monoclinic Ta5CdSe12 (space group Cm), middle pair
functional: rVV10
remark: doubtful: the cells may differ in a second way, such as a distortion that only some of them made, so their differences needn't come from the stated change
pair association energy (negative favors association): -0.359 eV

monoclinic Zr4Ti7VMo4 (space group C2/m), dopants on mutually distant sites
functional: HISS
remark: doubtful: it includes the strain energy of another functional's geometry
pair association energy (negative favors association): -0.072 eV

Mg2Nb16C9 (space group C2/m), middle pair
functional: PET-MAD-S 1.6 (machine-learned potential)
pair association energy (negative favors association): 0.000 eV

Cs3Y3Zn3BiSe8 (space group Cm), middle pair
functional: SOGGA
remark: doubtful: it includes the strain energy of another functional's geometry
pair association energy (negative favors association): -0.153 eV

monoclinic InGa5AlSb7 (space group Cm), near configuration
functional: mBEEF
remark: doubtful: it includes the strain energy of another functional's geometry
pair association energy (negative favors association): -0.026 eV

monoclinic Ga8TaTe7 (space group Pm), middle pair
functional: HSE06+D3(BJ)
remark: doubtful: it includes the strain energy of another functional's geometry
pair association energy (negative favors association): -1.012 eV

triclinic Sc3Hf9Al22Ga2 (space group P1), dopants on mutually distant sites
functional: hybrid DFT (HSE06)
remark: doubtful: it includes the strain energy of another functional's geometry
pair association energy (negative favors association): -0.068 eV

triclinic Pd8ON15 (space group P1), middle pair
functional: hybrid DFT (HSE06)
remark: doubtful: it includes the strain energy of another functional's geometry
pair association energy (negative favors association): -0.233 eV

Na4Ca2Ge2ICl11 (space group P1), middle pair
functional: r2SCAN+rVV10
pair association energy (negative favors association): -0.036 eV

triclinic Ba4Te2PS7 (space group P1), dopants on mutually distant sites
functional: DFT-PBEsol
remark: doubtful: the reference from which the result counts may be unsound
pair association energy (negative favors association): -2.457 eV

triclinic Pb6SbSnS8 (space group P1), dopants on mutually distant sites
functional: TM
remark: doubtful: it includes the strain energy of another functional's geometry
pair association energy (negative favors association): 0.038 eV

rhombohedral Mn2Ag13Bi6O18 (space group R3m), dopants on mutually distant sites
functional: SevenNet-l3i5 (machine-learned potential)
remark: doubtful
pair association energy (negative favors association): 0.272 eV

orthorhombic AlPt13Pd2 (space group Amm2), middle pair
functional: BEEF-vdW
remark: doubtful: it includes the strain energy of another functional's geometry
pair association energy (negative favors association): 0.315 eV

triclinic In2Al5GeSb6 (space group P1), dopants on mutually distant sites
functional: hybrid DFT (HSE06)
remark: doubtful: it includes the strain energy of another functional's geometry
pair association energy (negative favors association): 0.158 eV

monoclinic Ta5MoMn2Ga4C4 (space group Cm), near configuration
functional: PET-OMat-S (machine-learned potential)
pair association energy (negative favors association): -0.002 eV

triclinic CdIn7P4As3Sb (space group P1), dopants on mutually distant sites
functional: DFT (LDA)
remark: doubtful: it includes the strain energy of another functional's geometry
pair association energy (negative favors association): 0.293 eV

PtAu5Zn2 (space group Pm), close pair
functional: HSEsol
remark: doubtful: it includes the strain energy of another functional's geometry
pair association energy (negative favors association): -0.164 eV

Nb24Te7Br (space group Cmmm), far pair
functional: MACE-MPA-0 (machine-learned potential)
pair association energy (negative favors association): 0.036 eV

Ta2Mo2SSe6I (space group Cm), far pair
functional: PET-OMat-S (machine-learned potential)
remark: doubtful: it includes the strain energy of another functional's geometry
pair association energy (negative favors association): 0.210 eV

ZnCo5Al3Si6 (space group C2/m), middle pair
functional: DFT (r2SCAN)
remark: doubtful
pair association energy (negative favors association): 0.507 eV

triclinic LiHg11Se6Te6 (space group P1), middle pair
functional: hybrid DFT (HSE06)
remark: doubtful: it includes the strain energy of another functional's geometry
pair association energy (negative favors association): 0.238 eV

triclinic Sc4ZnPt7 (space group P1), near configuration
functional: rev-vdW-DF2
remark: doubtful: it includes the strain energy of another functional's geometry
pair association energy (negative favors association): 0.420 eV

tetragonal Ta2AlRh5 (space group P4/mmm), dopants on mutually distant sites
functional: hybrid DFT (HSE06)
remark: doubtful: it includes the strain energy of another functional's geometry
pair association energy (negative favors association): 0.891 eV

SnPt7Al4 (space group Cm), close pair
functional: OFR2
remark: doubtful: it includes the strain energy of another functional's geometry
pair association energy (negative favors association): 0.880 eV

triclinic Li10Ga2SeS7 (space group P-1), middle pair
functional: DFT (r2SCAN)
pair association energy (negative favors association): -0.009 eV

monoclinic Pt9Ge5As (space group Pm), near configuration
functional: DFT-PBEsol
remark: doubtful
pair association energy (negative favors association): 0.054 eV

orthorhombic Ti11SbAl4C8 (space group Aem2), dopants on mutually distant sites
functional: PET-OMat-S (machine-learned potential)
pair association energy (negative favors association): 0.217 eV

Sn2Si6C2Ge5P (space group P1), close pair
functional: DFT (r2SCAN)
remark: doubtful
pair association energy (negative favors association): 0.181 eV

monoclinic Ta3Co6AsP5 (space group C2/m), near configuration
functional: hybrid DFT (HSE06)
remark: doubtful: it includes the strain energy of another functional's geometry
pair association energy (negative favors association): -0.035 eV

triclinic Mg2Hg3Zn2SbTe6 (space group P1), near configuration
functional: PET-OMAD-S (machine-learned potential)
remark: doubtful: the cells may differ in a second way, such as a distortion that only some of them made, so their differences needn't come from the stated change
pair association energy (negative favors association): -0.140 eV

monoclinic Mg7ReC12 (space group Cm), dopants on mutually distant sites
functional: MS1
remark: doubtful: it includes the strain energy of another functional's geometry
pair association energy (negative favors association): -2.103 eV

Ti8MoSi3C3 (space group P1), close pair
functional: DFT-PBEsol
remark: doubtful: the reference from which the result counts may be unsound
pair association energy (negative favors association): -0.020 eV